DFT results

[DFT-r2SCAN] KGa(SeO4)2 (C2/m): quadrupole coupling size (Ga) = 6.71 MHz, highest NQR line (Ga) = 3.74 MHz, field gradient Vzz (Se) = -6.18 ×10²¹ V/m², field gradient's asymmetry (Se) = 0.31
[r²SCAN+rVV10] Rb3InPu3S8 (R-3m): quadrupole coupling size (In) = 9.94 MHz, highest NQR line (In) = 1.66 MHz
[r²SCAN+rVV10] C10H8N2O2 (No. 15): quadrupole coupling size (N) = 1.59 MHz, highest NQR line (N) = 1.23 MHz
[DFT-r2SCAN] LaCoSn5 (No. 123): quadrupole coupling size (Co) = 5.82 MHz, highest NQR line (Co) = 1.24 MHz
[DFT-r2SCAN] CaNiSi3 (No. 107): quadrupole coupling size (Ni) = 7.16 MHz, highest NQR line (Ni) = 3.58 MHz
[DFT-r2SCAN] La2ZrRh4Ge3 (No. 115): quadrupole coupling size (Zr) = 30.1 MHz, highest NQR line (Zr) = 9.04 MHz
[DFT-r2SCAN] PdPt6Zn2 (No. 12): quadrupole coupling size (Zn) = 6.28 MHz, highest NQR line (Zn) = 1.85 MHz
[DFT-r2SCAN] scheelite-type sodium bismuth double tungstate (No. 82): quadrupole coupling size (Bi) = 20.4 MHz, highest NQR line (Bi) = 3.40 MHz
[DFT-r2SCAN] La2PdZn7 (No. 115): quadrupole coupling size (Pd) = 144 MHz, highest NQR line (Pd) = 43.1 MHz
[DFT-r2SCAN] CaLa2Sc2In5 (No. 127): quadrupole coupling size (La) = 48.7 MHz, highest NQR line (La) = 10.2 MHz, field gradient Vzz (Sc) = -2.43 ×10²¹ V/m², field gradient's asymmetry (Sc) = 0.13, quadrupole coupling size (Sc) = 12.9 MHz, highest NQR line (Sc) = 2.76 MHz
[DFT-r2SCAN] TiTa8Nb2 (No. 12): quadrupole coupling size (Nb) = 17.9 MHz, highest NQR line (Nb) = 2.95 MHz
[r²SCAN+rVV10] LiCdSBr (No. 156): quadrupole coupling size (Br) = 59.5 MHz, highest NQR line (Br) = 29.7 MHz